Simulation summary

Q: What does DFT-r2SCAN give for C on Si's site next to N on C's site in 3C-SiC [F-43m] (3C polytype, charge +1, C3v symmetry)?
A: The mean distance from C to 3 C neighbours (for the defect's C) is 1.536 Å, the mean distance from N to 3 Si neighbours (for the defect's N) is 1.787 Å and the net spin moment is 0 μB.